## cubic Si [Fd$\bar{3}$m, no. 227], 90° Shockley partial dislocation with an N interstitial, Burgers vector 1/6⟨112⟩, line along ⟨110⟩, glide plane (111), core structure: glide set, with the single-period reconstruction, one defect per 15.4 Å of line
HSE06 on r²SCAN geometries results
remark: not checked against measurements
most stable charge state (at the core, Fermi level at mid-gap): 0.00 e
most stable charge state (in the bulk, Fermi level at mid-gap): 0.00 e
transition level above the bulk valence band (+1/0, at the core): 0.14 eV
transition level above the bulk valence band (0/-1, at the core): 0.68 eV
transition level above the bulk valence band (+1/0, in the bulk): 0.52 eV
transition level above the bulk valence band (0/-1, in the bulk): 0.87 eV

## excess Ru atom in non-crystalline Si$_{2}$N$_{2}$O, Fermi level at mid-gap
PBEsol on r²SCAN geometries results
remark: not checked against measurements; a learned potential made the glass; no lower charge was tried; the guest binds to a flaw of the glass in some cells
most stable charge state: -1 e

## an extra Ca atom in organosilicate glass (SiCOH) with one methyl group to each Si, Fermi level at mid-gap
DFT (r2SCAN) results
remark: not checked against measurements; the glass is a bond-switching model
most stable charge state: 2 e

## an extra Na atom in amorphous Na2Si2O5, Fermi level at mid-gap
DD-PBE0 on r²SCAN geometries results
remark: not checked against measurements; a learned potential made the glass
most stable charge state: 1 e

## excess Mg atom in non-crystalline AlN, Fermi level at mid-gap
r²SCAN+rVV10 on r²SCAN geometries results
remark: not checked against measurements; a learned potential made the glass
most stable charge state: 2 e

## H-free amorphous silicon oxycarbide (9% C) with one extra Li atom, Fermi level at mid-gap
HSE06 on r²SCAN geometries results
remark: not checked against measurements; the glass is a bond-switching model
most stable charge state: 1 e

## excess Ba atom in non-crystalline InGaZnO$_{4}$, Fermi level at mid-gap
DFT (r2SCAN) results
remark: not checked against measurements; a learned potential made the glass
most stable charge state: 2 e

## interstitial Ru in amorphous SiBCN containing 8% H, Fermi level at mid-gap
HSE06 on r²SCAN geometries results
remark: not checked against measurements; the glass is a bond-switching model; the guest binds to a flaw of the glass in some cells
most stable charge state: 0.00 e

## hexagonal gallium nitride (GaN) [P6$_{3}$mc, no. 186], N-site O at an a+c mixed threading dislocation (TMD), Burgers vector 1/3⟨11-23⟩, line along [0001], glide plane (1-100), lowest core structure found, one defect per 10.4 Å of line
HSE06 on r²SCAN geometries results
remark: not checked against measurements
most stable charge state (at the core, Fermi level at mid-gap): 1 e
most stable charge state (in the bulk, Fermi level at mid-gap): 1 e
transition level above the bulk valence band (+1/-1, at the core): 2.36 eV

## excess Mo atom in non-crystalline HfAl$_{2}$O$_{5}$, Fermi level at mid-gap
r²SCAN+rVV10 on r²SCAN geometries results
remark: not checked against measurements; a learned potential made the glass; a higher charge may be more stable
most stable charge state: 3 e

## an extra Ga atom in borosilicate glass with four B to 15 Si, Fermi level at mid-gap
r²SCAN+rVV10 on r²SCAN geometries results
remark: not checked against measurements; the glass is a bond-switching model
most stable charge state: 1 e

## an extra Mg atom in amorphous Si3N4, Fermi level at mid-gap
DFT (r2SCAN) results
remark: not checked against measurements; a learned potential made the glass; no lower charge was tried; the guest binds to a flaw of the glass in some cells
most stable charge state: 0.00 e

## an extra K atom in amorphous ZrSiO4, Fermi level at mid-gap
HSE06 on r²SCAN geometries results
remark: not checked against measurements; a learned potential made the glass
most stable charge state: 1 e

## interstitial metal atom, Mo, in a-SiN:H with hydrogen concentration of 20 at.%, Fermi level at mid-gap
HSE06 on r²SCAN geometries results
remark: not checked against measurements; the glass is a bond-switching model; no lower charge was tried
most stable charge state: 1 e

## excess La atom in a SiC:H dielectric with 42% H, Fermi level at mid-gap
DD-PBE0 on r²SCAN geometries results
remark: not checked against measurements; the glass is a bond-switching model
most stable charge state: 1 e

## interstitial Ru in borosilicate glass at 4 B : 15 Si, Fermi level at mid-gap
PBEsol on r²SCAN geometries results
remark: not checked against measurements; the glass is a bond-switching model
most stable charge state: 0.00 e